First-principles data

Q: What does DFT-r2SCAN give for Mo2O5 [C2/c]?
A: The density ρ is 5.59 g/cc, the atomisation energy per atom is 5.71 eV per atom and the density of states at the Fermi level is 0.339 per eV per atom.

Q: What does DFT-r2SCAN give for WRuIr2 [Cmcm, orthorhombic]?
A: The density ρ is 19.47 g/cc, the energy relative to the most stable decomposition products is -23 meV/atom, the atomisation energy per atom is 7.49 eV per atom and the density of states at the Fermi level is 0.39 per eV per atom.

Task: estimate the r2SCAN+rVV10 result for CaYNTe [R3m, rhombohedral].
Answer: density ρ 5.22 g/cc, energy relative to the most stable decomposition products 396 meV/atom and atomisation energy per atom 5.05 eV per atom

Task: estimate the DFT-r2SCAN result for Pt3Ag3C4 [P-3, trigonal] (without spin polarization).
Answer: density ρ 13.14 g/cc, atomisation energy per atom 5.46 eV per atom and density of states at the Fermi level 0.269 per eV per atom

Q: What does r2SCAN+U+rVV10 give for Pb3TiO4 [P42/mbc, tetragonal]?
A: The density ρ is 8.37 g/cc, the energy relative to the most stable decomposition products is 408 meV/atom and the density of states at the Fermi level is 0.26 per eV per atom.

Q: What does DFT-r2SCAN give for Zr5Al3C2 [P63/mmc, hexagonal]?
A: The density ρ is 5.14 g/cc, the energy relative to the most stable decomposition products is 121 meV/atom, the atomisation energy per atom is 6.07 eV per atom and the density of states at the Fermi level is 0.54 per eV per atom.

Q: What does DFT-r2SCAN give for Nb2V4O9 [P3c1, trigonal]?
A: The density ρ is 5.46 g/cc, the energy relative to the most stable decomposition products is 54 meV/atom and the atomisation energy per atom is 6.41 eV per atom.

Q: What does DFT-r2SCAN give for Cu2Mg2O3 [Pm, monoclinic]?
A: The density ρ is 5.30 g/cc, the energy relative to the most stable decomposition products is 31 meV/atom, the atomisation energy per atom is 4.71 eV per atom and the density of states at the Fermi level is 0.11 per eV per atom.

Q: What does DFT-r2SCAN give for Zr2Ta2Mn3 [P3m1]?
A: The density ρ is 9.71 g/cc, the energy relative to the most stable decomposition products is 105 meV/atom, the atomisation energy per atom is 5.29 eV per atom and the density of states at the Fermi level is 0.71 per eV per atom.

Task: estimate the DFT-r2SCAN result for Mn4Ni2As [P4/mmm, tetragonal].
Answer: density ρ 6.60 g/cc, energy relative to the most stable decomposition products 100 meV/atom, atomisation energy per atom 3.81 eV per atom and density of states at the Fermi level 0.34 per eV per atom

Task: estimate the r2SCAN+rVV10 result for IrPtSnSiSb [P-3m1, trigonal] (without spin polarization).
Answer: density ρ 11.32 g/cc, atomisation energy per atom 5.36 eV per atom and density of states at the Fermi level 0.299 per eV per atom

Q: What does DFT-r2SCAN give for Tl3ScO3 [C2/m, monoclinic]?
A: The density ρ is 7.82 g/cc and the atomisation energy per atom is 4.38 eV per atom.

Task: estimate the DFT-r2SCAN result for AuRuO2 [Cmc21, orthorhombic].
Answer: density ρ 11.02 g/cc, energy relative to the most stable decomposition products 52 meV/atom, atomisation energy per atom 4.69 eV per atom and density of states at the Fermi level 0.35 per eV per atom

Task: estimate the DFT-PBEsol result for Mg2Ta8V3Be36C30 [P4/mmm, tetragonal].
Answer: density ρ 6.14 g/cc, energy relative to the most stable decomposition products 44 meV/atom and density of states at the Fermi level 0.12 per eV per atom

Q: What does r2SCAN+U give for Ni3TiO5 [P1, triclinic]?
A: The density ρ is 5.75 g/cc and the energy relative to the most stable decomposition products is 40 meV/atom.

Task: estimate the DFT-r2SCAN result for Han purple (BaCuSi2O6) [I41/acd, tetragonal].
Answer: density ρ 4.18 g/cc, energy relative to the most stable decomposition products -1 meV/atom and atomisation energy per atom 5.93 eV per atom

Task: estimate the DFT-r2SCAN result for CaReO3 [C2/m, monoclinic] (without spin polarization).
Answer: density ρ 6.60 g/cc and atomisation energy per atom 5.98 eV per atom

Q: What does DFT-r2SCAN give for HfCuAg2 [P4/nmm, tetragonal]?
A: The density ρ is 11.19 g/cc, the energy relative to the most stable decomposition products is 98 meV/atom, the atomisation energy per atom is 4.00 eV per atom and the density of states at the Fermi level is 0.50 per eV per atom.

Q: What does DFT-r2SCAN give for Na2SrSn [Pmmn, orthorhombic]?
A: The density ρ is 3.17 g/cc, the energy relative to the most stable decomposition products is -15 meV/atom and the atomisation energy per atom is 2.23 eV per atom.

Q: What does DFT-r2SCAN give for Na4WSe4S [P-1, triclinic]?
A: The density ρ is 3.80 g/cc, the energy relative to the most stable decomposition products is 32 meV/atom and the atomisation energy per atom is 3.51 eV per atom.

Q: What does DFT-r2SCAN give for SrTaCu2As3 [Pnna, orthorhombic]?
A: The density ρ is 6.88 g/cc, the energy relative to the most stable decomposition products is 79 meV/atom, the atomisation energy per atom is 4.29 eV per atom and the density of states at the Fermi level is 0.10 per eV per atom.

Q: What does r2SCAN+rVV10 give for Sn3(PO4)P [P3, trigonal]?
A: The density ρ is 4.32 g/cc, the energy relative to the most stable decomposition products is 234 meV/atom and the atomisation energy per atom is 4.46 eV per atom.

Experimentally, CaMnSi2O6 (C2/c) has a density of 3.56 g/cm³ (johannsenite).
Q: What does r2SCAN+U give for CaMnSi2O6 [C2/c]?
A: The density ρ is 3.54 g/cc and the energy relative to the most stable decomposition products is 0 meV/atom.

Q: What does DFT-r2SCAN give for BeCN2 [Pc, monoclinic]?
A: The density ρ is 2.84 g/cc, the energy relative to the most stable decomposition products is 115 meV/atom and the atomisation energy per atom is 5.73 eV per atom.